Co4 Mg1 Zr1 (F-43m, cubic), neutral Zr(Co) center, periodic cell with 24 atoms
functional: PBEsol+DMFT
largest screened d-shell local moment in the paramagnetic phase: 0.451 μB
largest instantaneous d-shell moment m_inst: 1.489 μB

Sr5Zn2 (C2/c)
functional: PET-OMat-S (machine-learned potential)
bulk modulus B: 16 GPa

Sn3GeSi2 (Cm), (010) surface, 6.4 Å film, hydrogen-capped
functional: DFT-LDA
ionization potential: 4.66 eV

Mg1 O8 Ta2 Ti1 (C2, monoclinic), neutral Va(Ta) center (8-fold site), periodic cell with 48 atoms
functional: r2SCAN meta-GGA
remark: doubtful: two programs disagree under PBEsol
net spin magnetic moment per cell: 1 μB
maximum local spin moment: 0.673 μB

Hf2 Si2 Ti1 (P4/mbm, tetragonal)
functional: HSE06 hybrid DFT
remark: doubtful: it includes the strain energy of another functional's geometry
formation enthalpy: -0.86 eV per atom

N2 Rb2 Te1 (C2/c, monoclinic), neutral Va(Rb) center, periodic cell with 30 atoms
functional: HSE06 hybrid DFT
theoretical widest DOS gap near the Fermi level EF: 2.484 eV
theoretical highest occupied to lowest unoccupied eigenvalue gap: 0.000 eV
net spin magnetic moment per cell: 1 μB
maximum local spin moment: 0.275 μB

Mo1 S5 Te3 W3 (Pm, monoclinic), neutral Va(S) center (site 1 of 5), 24-atom supercell, referenced to the pure elements
functional: rVV10
E_f: 3.48 eV

O1 Pd1 Sc3 (Cmcm, orthorhombic), N(O) center, substitution level 1/6
functional: GAM
density of states within about 0.4 eV of the Fermi energy: 0.855 states/eV per atom

Ba2IrAgC (P4/mmm), neutral Ir vacancy, 30-atom cell
functional: r2SCAN meta-GGA
density of states within about 0.4 eV of the Fermi energy: 0.478 states/eV per atom

Cu1 Te3 Ti1 Tl1 (P2_1/m, monoclinic), (0 1 0) face, 3.9 Å slab
functional: HSE06 hybrid DFT
theoretical smallest valence-to-conduction band gap at the same k-point: 1.786 eV

In1 Rh5 Ta4 (P4/mmm, tetragonal)
functional: WC
remark: doubtful: it includes the strain energy of another functional's geometry
formation enthalpy: -0.46 eV per atom

Ba1 O3 Sb1 (R-3, rhombohedral)
functional: N12-SX
remark: doubtful
orientationally averaged effective hole mass (harmonic average): 0.621 m₀

Hf1 N2 Sc1 (P4/mmm, tetragonal)
functional: rMS-RPBEl
density of states within about 0.4 eV of the Fermi energy: 0.214 states/eV per atom

Ge1 S2 (P4_2/nmc, tetragonal), Bi(S) center, substitution level 1/16
functional: DD-RSH-CAM
remark: doubtful: a missing or small moment may come from starting with too little spin, or none
theoretical widest DOS gap near the Fermi level EF: 0.451 eV
theoretical highest occupied to lowest unoccupied eigenvalue gap: 0.000 eV
net spin magnetic moment per cell: 0.000 μB
maximum local spin moment: 0.000 μB
experimental value: undoped Ge1 S2 (amorphous): optical gap = 3.07 eV

Al2 Co3 Nb4 Ru1 (C2, monoclinic)
functional: PET-OMat-S (machine-learned potential)
bulk modulus B: 185 GPa

Au1 Ba4 Rh2 Zn1 (P-6m2, hexagonal), (11-20) face, 11.3 Å slab
functional: r²SCAN+rVV10
work function: 2.62 eV

orthorhombic LaYO3 (Pnma), Lu substituting for Y, 1 in 8
functional: r2SCAN meta-GGA
lattice constant a: 6.080 Å
unit-cell parameter b: 8.508 Å
unit-cell edge length c: 5.876 Å
average distance from the impurity site to the 6 nearest atoms: 2.228 Å
relative change in mean atomic volume: -0.515 %

Nb3VS12 (P1)
functional: rev-vdW-DF2
cell volume per atom: 18.6 Å³ per atom

Pt1 Rh2 (Pnma, orthorhombic), (1 0 0) face, 5.4 Å slab
functional: r²SCAN+SOC
remark: doubtful: it includes the strain energy of another functional's geometry
surface energy γ: 2.55 J/m^2

CsCl-type AlY, (1 1 0) face, 7.6 Å slab
functional: DFT (PBEsol)
mean NN distance: 3.087 Å
separation of the film's two opposite outermost atomic planes: 5.199 Å
shortest interatomic distance d_min: 3.087 Å

Y3Au7Ga4 (P-1), neutral Y vacancy (site 1 of 2), 28-atom cell, from the pure elements
functional: DFT (PBEsol)
E_f: 2.95 eV

F6 Na2 Ti1 (P-31m, trigonal), O(F) center, substitution level 1/18
functional: B3LYP
theoretical widest DOS gap near the Fermi level EF: 3.562 eV
theoretical highest occupied to lowest unoccupied eigenvalue gap: 3.562 eV
net spin magnetic moment per cell: 1 μB
maximum local spin moment: 0.845 μB

Ag1 Cu1 K4 Sb2 (C2/m, monoclinic)
functional: SOGGA
orientationally averaged effective hole mass (harmonic average): 1.343 m₀
GH: 9.61 GPa
modulus of elasticity (Hill average): 24.82 GPa
frequency of the highest optical mode at Γ in the computed cell: 235.3 cm-1
K2AgSb–K2CuSb mixing energy (Cmcm endmembers as reference): 0.927 meV/atom
VRH Poisson's ratio: 0.292

Au1 Nb1 Se2 (P6_3/mmc, hexagonal), (10-10) face, 8.9 Å slab
functional: optB88-vdW
remark: doubtful: it includes the strain energy of another functional's geometry
surface energy γ: 0.89 J/m^2

AlB2-type HfB2 (P6/mmm), (10-11) surface, 6.4 Å film
functional: HSE03
remark: doubtful: it includes the strain energy of another functional's geometry
surface energy γ: 3.13 J/m^2

Ag3 Se4 Sn1 (I-42m, tetragonal), Cd(Ag) center (site 2 of 2), substitution level 1/12
functional: N12
density of states within about 0.4 eV of the Fermi energy: 0.485 states/eV per atom

Bi1 Sb1 Se1 Te2 (P2/m, monoclinic)
functional: r²SCAN+D3(BJ)
electron effective mass m*: 0.10 m₀

Ga3 Mn2 (P4/m, tetragonal), Sn(Ga) center (next to 8 Ga and 4 Mn), substitution level 1/18
functional: DFT (PBEsol)
substitution energy: 1.30 eV

perovskite LiNiH3, N(H) center, substitution level 1/24
functional: PBEsol+DMFT
largest screened d-shell local moment in the paramagnetic phase: 0.121 μB
largest instantaneous d-shell moment m_inst: 1.067 μB

Ag2 Pt1 (P2/m, monoclinic), (0 0 1) face, 12.3 Å slab
functional: HSE06 hybrid DFT
work function: 4.51 eV

BaAgP (P63/mmc), (11-20) surface, 8.9 Å film
functional: HSE06 hybrid DFT
theoretical smallest valence-to-conduction band gap at the same k-point: 1.094 eV

Ba1 Ge2 Mg4 Si1 (P4/mmm, tetragonal), neutral Va(Si) center, periodic cell with 32 atoms
functional: DFT (PBEsol)
density of states within about 0.4 eV of the Fermi energy: 0.271 states/eV per atom